Computed values

Calculations on Cd3SSeTe (Imm2) with DFT-PBEsol yield a ρ of 5.515 g/cm³, a mean nearest-neighbor separation of 2.624 angstrom, an a of 4.353 angstrom, a cell length b of 4.354 angstrom, a unit-cell parameter c of 18.29 angstrom and a Cd-site bond length averaged over the 4 nearest neighbours of 2.661 angstrom.
Calculations on CuInO3 (R3m) (-0.8% uniaxial strain along [0001]) with SevenNet-l3i5 (machine-learned potential) yield a strain energy per atom of 0.381 meV per atom and a σ (uniaxial, tension positive) of -1.303 GPa.